DFT results

Calculations on La<sub>Sn</sub> in ZrSnO<sub>3</sub> (R-3) with the study of a defect in HSE06 (with r2SCAN+rVV10's lattice and size correction) yield a donor level below the CBM (HSE06) of 0.61 eV and a HSE06 trap depth of the deepest defect level, relative to the nearest band edge of 0.61 eV.
Calculations on Ga<sub>Zn</sub> in ZnO with a hydrogen-like model (on r2SCAN's band mass) (remark: a hydrogen-like estimate) yield a donor level below the CBM (HSE06) of 0.03 eV and a HSE06 trap depth of the deepest defect level, relative to the nearest band edge of 0.03 eV.
Calculations on Mn<sub>Sn</sub> in Bi<sub>2</sub>SnS<sub>4</sub> (R-3m) with the study of a defect in HSE06 (with r2SCAN+rVV10's lattice and size correction) yield a donor level below the CBM (HSE06) of 0.67 eV and a HSE06 trap depth of the deepest defect level, relative to the nearest band edge of 0.35 eV.
Calculations on Se<sub>P</sub> in Be<sub>2</sub>Sn<sub>2</sub>AsP<sub>3</sub> (C2) with a hydrogen-like model (on r2SCAN's band mass) (remark: a hydrogen-like estimate) yield a donor level below the CBM (HSE06) of 0.03 eV and a HSE06 trap depth of the deepest defect level, relative to the nearest band edge of 0.03 eV.
With the study of a defect in HSE06 (with r2SCAN+rVV10's lattice and size correction), we obtain for interstitial Li in Sn2WO5 (P21/c) a donor level below the CBM (HSE06) of 0.46 eV and a HSE06 trap depth of the deepest defect level, relative to the nearest band edge of 0.46 eV.
With the study of a defect in HSE06 (with r2SCAN's lattice and size correction), we obtain for As<sub>Si</sub> in LSO (Lu<sub>2</sub>SiO<sub>5</sub>) a donor level below the CBM (HSE06) of 2.17 eV, a defect acceptor ionization energy E<sub>A</sub> − E<sub>V</sub> calculated with HSE06 of 4.06 eV and a HSE06 trap depth of the deepest defect level, relative to the nearest band edge of 2.17 eV.
With the study of a defect in HSE06 (with r2SCAN+rVV10's lattice and size correction), we obtain for Rh<sub>Ge</sub> in Ge<sub>4</sub>SeS<sub>3</sub> (P-1) a donor level below the CBM (HSE06) of 1.26 eV, a defect acceptor ionization energy E<sub>A</sub> − E<sub>V</sub> calculated with HSE06 of 0.87 eV and a HSE06 trap depth of the deepest defect level, relative to the nearest band edge of 0.77 eV.
Calculations on Ho<sub>Zn</sub> in ZnAlSbTe (R3m) with the study of a defect in HSE06 (with r2SCAN+rVV10's lattice and size correction) yield a donor level below the CBM (HSE06) of 0.29 eV, a defect acceptor ionization energy E<sub>A</sub> − E<sub>V</sub> calculated with HSE06 of 1.75 eV and a HSE06 trap depth of the deepest defect level, relative to the nearest band edge of 0.29 eV.